DFT results

Formula	Space group	Method	Lattice parameter a [angstrom]	c lattice constant [angstrom]
CaCu2Ga3	P6/mmm	DFT-r2SCAN	5.316	4.052
Fe2MnNi5Pt2	P4mm, #99	DFT-PBEsol	2.608	17.46